Task: estimate the r²SCAN result for the (11-20) surface of Hg2AsI in R3m (4.4 Å film) (remark: doubtful: it includes the strain energy of another functional's geometry).
Answer: E_surf 0.1 J/m2

Q: What does PBE give for InSn4 in Ccce?
A: The ΔEf is 0.1 eV atom⁻¹.

Q: What does PBEsol give for an Ag-for-Ir substitution (AgIr) in LaIrIn5 in P4/mmm, #123 (on 1 of 4 sublattice sites)?
A: The lattice parameter a is 4.712 Å, the lattice constant c is 7.533 Å, the average distance from the dopant site to its 8 nearest neighbors is 2.838 Å and the lattice volume change on a per-atom basis is 1.349 %.

Task: estimate the PBE result for ZrHfGeSiO8 in Pmmm.
Answer: average distance from Hf to its 6 nearest neighbors 2.070 Å

Q: What does PBE give for InAlPSb in R3m, #160?
A: The density of electronic states g(E) within roughly 0.4 eV on either side of the Fermi level is 0.101 states/eV per atom.

Q: What does HSE06 give for WMo3SeTe7 in P3m1?
A: The computed largest energy gap near the Fermi level is 0.924 eV and the computed E_gap (HOMO-LUMO) is 0.924 eV.

When undoped InBO3 (calcite type, R-3c) is measured, the band gap is 5.3 eV (powder).
Q: What does r²SCAN give for a neutral B vacancy (VB) in calcite-type indium(III) borate (periodic cell with 40 atoms)?
A: The computed largest energy gap near the Fermi level is 1.683 eV and the computed E_gap (HOMO-LUMO) is 0.752 eV.

As measured, Si3N4 (phase not stated) has a mean surface energy of 1.8 J/m² (clean powder surface).
Task: estimate the r²SCAN result for a (0001)-oriented surface of β-trisilicon tetranitride (4.4 Å slab) (remark: doubtful: it includes the strain energy of another functional's geometry).
Answer: E_surf 3.2 J/m2

Task: estimate the PBE result for the (010) surface of Al6As4SbP in Cm (6.1 Å film).
Answer: nearest-neighbor distance averaged over all atoms 2.455 Å, separation of the film's two opposite outermost atomic planes 4.529 Å and separation of the closest pair of atoms 2.424 Å

Task: estimate the PBEsol result for ordered Hf0.5Zr0.5O2 in P2_12_12_1, #19.
Answer: average distance from Zr to its 7 nearest neighbors 2.149 Å

Q: What does PBEsol give for the (311) surface of NiCu2 in Fm-3m (11.4 Å film)?
A: The work function Φ is 4.5 eV.

Q: What does PBEsol give for a neutral Si vacancy (VSi) in ordered Ge1.5Si1.5N4 in R3, #146 (periodic cell with 28 atoms)?
A: The mean outward NN displacement Δr around the defect is 0.143 Å and the maximum change in position of a host atom is 0.280 Å.